First-principles data

Q: What does PBEsol give for Fe5Si (Cmmm, #65)?
A: The formation energy is -0.22 eV/atom.

Q: What does HSE06 give for Al2Ga2BP5 (R3m, #160) (R3m order with 0% unlike pairs)?
A: The formation energy is -0.42 eV/atom.

Task: estimate the MS1 result for TlHgF3 (Pm-3m, #221).
Answer: formation energy -1.44 eV/atom

Q: What does PBEsol give for Sn2Ge2Si3 (R3m, #160)?
A: The formation energy is 0.10 eV/atom.